Calculations on the (F_N–F_N) defect complex in wurtzite gallium nitride (in the q = 0 charge state) with r2SCAN yield a QTAIM charge of a single Ga atom 1.9 Å away from the defect centre of 1.06 e, a Bader charge of one Ga atom 2.4 Å from the defect center (lower value of the 2 types at that distance) of 1.57 e, a q_Bader(Ga) for one atom 2.4 Å from the defect center (higher of 2 distinct values at this distance) of 1.68 e, a QTAIM charge of a single Ga atom 2.5 Å away from the defect centre of 1.23 e, a QTAIM charge of a single N atom 2.5 Å away from the defect centre of -1.59 e and a QTAIM charge of a single Ga atom 2.7 Å away from the defect centre of 1.67 e.

Calculations on Al at N's lattice site in an m-HfO2(001) stack between TiN(111) electrodes (electrode plane in contact with the oxide, interface 1, first shell of 6 Ti, defect coverage 6.3×10¹³ cm⁻²) with PBEsol (remark: one site in one model; the defect moves or rebonds away from this site; not checked against measurements) yield a formation energy at the electrode's Fermi level (against fcc Al and N2 molecules) of 5.68 eV.

Calculations on gaseous TiCl3Br (name: bromotrichlorotitanium) with binary-encounter-Bethe (BEB) theory on Hartree-Fock orbitals with an ωB97M-V threshold (remark: not checked against measurements; Hartree-Fock's electronic state may differ from DFT's) yield a total electron impact ionisation cross-section at 12 eV of 0.230 Å², a total electron impact ionisation cross-section at 15 eV of 1.60 Å², a total electron impact ionisation cross-section at 20 eV of 5.65 Å², a total electron impact ionisation cross-section at 30 eV of 10.7 Å², a total electron impact ionisation cross-section at 50 eV of 14.6 Å² and a total electron impact ionisation cross-section at 70 eV of 15.4 Å².

With a collision-limit estimate on r²SCAN-D4//PBE0-D3(BJ), we obtain for the gas-phase reaction [AlHCl2]2 → 2 AlHCl2 (remark: not checked against measurements) a log10 of the upper limit to the high-pressure-limit rate constant (s⁻¹) at 200 °C of 4.6, a log10 of the upper limit to the high-pressure-limit rate constant (s⁻¹) at 300 °C of 7.0 and a log10 of the upper limit to the high-pressure-limit rate constant (s⁻¹) at 400 °C of 8.7.

With RPBE ΔSCF on r²SCAN+rVV10 geometries, we obtain for a C atom (bonded to O and Mo; one of 3 alike) of intact adsorbed Mo(CO)6 on bare Co(0001) slab (θ = 1.19 nm⁻²) (remark: not checked against measurements; at best metastable, as a reacted form is lower) a chemical shift ΔEb of the C 1s photoelectron line after adding the work function of the surface without adsorbates, taking C attached to O and Mo in gas-phase Mo hexacarbonyl as zero of -2.61 eV.

With rev-vdW-DF2//r²SCAN+rVV10, we obtain for the ligand transfer O* + Hhfac → O-H* + hfac*, which hands hfac to a top Al atom (originally bonded to 3 O) on pristine α-Al2O3(0001) (cell area 1.37 nm²) (remark: not checked against measurements; a barrierless path may exist; a higher saddle may lie on the way; a lower path may exist; the saddle covers only a later part of the step; the saddle covers only part of the step; the saddle may be that of another motion) a reverse activation energy of 0.04 eV.

Calculations on an O vacancy (charge +1) in amorphous In-Ga oxide (In:Ga = 3:1) with LAK on r²SCAN geometries (remark: not checked against measurements; a learned potential made the glass; such forms are almost never the stable ones; most sites may ionize in a larger cell) yield a SD of the complete ESR hyperfine pattern from In, Ga and H (15-site average) of 156.1 mT, a total In, Ga and H hyperfine broadening of the ESR signal (1σ), lowest of 15 sites of 56.6 mT, a largest overall EPR linewidth (standard deviation) from In, Ga and H hyperfine interactions across 15 sites of 583.3 mT and a 1σ spread of ΔB_rms for the full ESR pattern from In, Ga and H hyperfine splittings (15 sites) of 137.0 mT.

With r2SCAN, we obtain for an O vacancy near the interface of Hf0.5Zr0.5O2 on SiO2 on Si(001) (1.8 Å into the amorphous Hf0.5Zr0.5O2 from interface 3, the second interface of SiO2 with Hf0.5Zr0.5O2, at a site bonded to 1 Hf + 1 Si) (remark: one site in one model; shallow levels aren't counted) a charge state stable for all Fermi levels in the Si band gap of 0.00 e.

With transition-state theory on rev-vdW-DF2//r²SCAN+rVV10, we obtain for bis(acetylacetonato)dicarbonylruthenium adsorbed on a full inhibitor layer of bis(dimethylamino)dimethylsilane (bound by SiMe2(NMe2)2 + H* → SiC4H12N* + C2H7N; 0.7 per nm²) on amorphous SiO2 with a methylated surface, used as a model of SiOCH, having 2.8 Si-CH3 and 1.4 OH per square nanometer (surface cell area 1.45 nm², p = 10 Pa) (remark: not checked against measurements; one patch of a glass that a learned potential made; the slab may have a lower form; with estimated vibrations) a log10 of the fractional coverage of physisorbed or chemisorbed intact molecules in equilibrium with the gas at 250 °C, not counting reactions of -8.8.

Calculations on gaseous Ni(PMe3) (name: (trimethylphosphine)nickel) with ωB97M-V//ωB97X-D3(BJ) (remark: not checked against measurements; unsure, as CCSD(T) disagrees; the double hybrid and the other functionals disagree; a ground state's spin is unsure) yield a first vertical ionization energy of 5.39 eV, an ionization energy (adiabatic) of 5.24 eV and an EA (adiabatic, anion made up of loosely associated fragments) of 0.23 eV.

With RPBE//rev-vdW-DF2, we obtain for the reaction Si2H6* → SiH3SiH2* + H* on Si-terminated CoSi2(111) precovered with 5.4 SiCl per nm² (A = 1.12 nm²) (remark: the clean surface's value is doubtful; it binds differently on the clean surface) an ETS(covered) − ETS(clean), both relative to the gas phase of 1.08 eV.

With transition-state theory on optB88-vdW//r²SCAN+rVV10, we obtain for the reaction HfCl4 → HfCl3* + Cl* at a full inhibitor layer of (dimethylamino)trimethylsilane (bound by SiMe3(NMe2) + H* → SiC3H9* + C2H7N; 3.4 per nm²) on amorphous InGaZnO4 surface with an OH density of 6.9 nm⁻² (surface cell area 1.16 nm², p = 10 Pa) (remark: not checked against measurements; from a constrained structure, not a true saddle; one patch of a glass that a learned potential made; the slab has a lower form; with estimated vibrations) a log10 k_fwd (k_fwd in s⁻¹, adsorbed reactant) at 250 °C of -3.3.

With RPBE, we obtain for sulfur diffusion along the Σ11 (113)[1-10] symmetric tilt grain boundary in face-centered cubic copper (remark: the same calculation in r2SCAN missed its lab check) a ΔE_sub of S relative to the most stable S state there of 0.00 eV, an energy difference between the substitutional S–vacancy pair on Cu sites and the most stable state of S there of 0.40 eV and a relative energy of the S interstitial or interstitialcy, referenced to the most stable S state there of 0.47 eV.

With ωB97M-V/C-PCM//B3LYP-D4, we obtain for the aqueous cleavage of the Si-N bond of SiCl(OH)2-NHSiH3 (a cluster model of nitride with leftover Cl) by water (helped by H3PO4) (3 extra explicit H2O, [etchant] = 1 M, associative pathway) (remark: this method missed its lab check; ωB97M-V's Si-N barriers are far below those from measured etch rates) a maximum Gibbs energy rise from the reactants or any minimum to a later transition state at 25 °C of 48.5 kJ mol⁻¹ and a decadic logarithm of the Eyring–Polanyi rate per bond in s⁻¹ at 25 °C with etchant at 1 mol dm⁻³ of 4.3.

With DD-PBE0 on HSE06 geometries, we obtain for the (B_Si–B_Si) defect complex in β-silicon nitride (charge -1, spin 1/2, about Cs symmetry, nucleus: N with 1 B at 1.59 Å and 2 Si at 1.73 Å, 2.65 Å from the atom with the most spin, mean of 2 alike) an isotropic hyperfine parameter A_iso of ¹⁴N of 3.29 MHz, a dipolar hyperfine coupling T of ¹⁴N (A∥ = A_iso + 2T) of 1.14 MHz, a CQ(¹⁴N) of -2.66 MHz and a N↑ − N↓ in the atom's Voronoi cell of 0.017 electrons.

Calculations on a shorted capacitor of tetragonal (P4mm) PbZr0.5Ti0.5O3 (001) between NiO2-ended LaNiO3(001) electrodes (17 cation planes thick, ending in PbO, ordered alloy, cubic perovskite LaNiO3 strained to fit the film, abrupt single-domain model) with PBEsol on r²SCAN+rVV10 geometries (remark: the same calculation in r2SCAN+rVV10 missed its lab check; the electrode is strained by up to 5.1%; sensitive to spin; carriers spilled into the film in r2SCAN+rVV10, so barriers and fields reflect a pinned band edge, not the interface; includes any change in the interface's bonding) yield a ΔΦB for electrons (P away from electrode − P toward electrode) of 1.08 eV.